First-principles data

When C at the asymmetric 35.4° grain boundary (1 -4 1)/(-11 -4 5) (Σ27) in fcc Cu (energetically lowest configuration sampled, 2.46 solute atoms per square nanometre) is calculated with DFT-PBEsol (remark: not checked against measurements; the solute changed the boundary's structure), the per-solute average segregation energy vs. the ground-state site in bulk Cu, negative if bound is -1.23 eV.